| Formula | Case | Functional | Remark | Result |
|---|---|---|---|---|
| reaction Al(N(CH3)2)(acac)* → Al(acac)* + N(CH3)2* on Al/Cu-terminated η2-CuAl(001) (axes b < c < a) | acac: acetylacetonate | rev-vdW-DF2 | this method puts whole depositions too far uphill | reaction energy E_rxn, non-interacting separate adsorbates 0.54 eV |
| reaction of adsorbed cyclopentadienyl to give adsorbed CHCHCHCHCH on the (111) surface of platinum | - | rev-vdW-DF2 | not checked against measurements | reaction energy E_rxn, non-interacting separate adsorbates 0.36 eV |
| H loss from cyclo[C(CHCH)CHCHCHCH]* to the surface, giving cyclo[C(CHC)CHCHCHCH]* + H*, on Al/Ru-terminated RuAl(110) | - | r2SCAN+rVV10//rev-vdW-DF2 | not checked against measurements; the slab's lower magnetic state isn't used | reaction energy E_rxn, non-interacting separate adsorbates -0.18 eV |
| reaction SiH3CH3* → SiH2CH3* + H* on Si-terminated MnP-type RhSi(011) (axes b < a < c) precovered with 4.4 CH2CHCH2 per nm² | A = 1.58 nm² | RPBE//rev-vdW-DF2 | not checked against measurements | reaction energy E_rxn, non-interacting separate adsorbates 0.48 eV |
| the reaction Hf(NH3)Cl2* → Hf(HCl)(NH2)Cl* on Hf/N-terminated HfN(100) | - | RPBE//rev-vdW-DF2 | this method puts whole depositions too far uphill | reaction energy E_rxn, non-interacting separate adsorbates 1.56 eV |
| the reaction Al(N(CH3)2)F* → AlF* + N(CH3)2* on Al-terminated NiAl(100) | - | optB88-vdW//rev-vdW-DF2 | this method puts whole depositions too far uphill | reaction energy E_rxn, non-interacting separate adsorbates -0.14 eV |
| the reaction WOF4* + Si* → WOF3* + SiF* on Si-terminated tetragonal WSi2(112) precovered with 12.9 O per nm² | 1.24 nm² cell | r2SCAN+rVV10//rev-vdW-DF2 | this method puts whole depositions too far uphill; the surface itself rearranges; it may split as it lands; the layer rearranges into a higher form than its reference, and a lower one may exist; may include a further rebuilding of the surface | reaction energy E_rxn, non-interacting separate adsorbates -1.01 eV |
| otherwise clean (10-10)-oriented InN surface | reaction NH2* → NH* + H* (decomposition of an adsorbed fragment; the group's H moves to a surface N atom that is three or more bonds from its site, and its N atom bonds to a surface In atom that is two bonds from its site) at two bonded surface atoms (In-NH2 and N-H), surface supercell of 1.61 nm² | HSE06-D3(BJ)//r2SCAN+rVV10 | not checked against measurements; the surface rearranged as it relaxed | reaction energy (ΔE_rxn) 0.19 eV |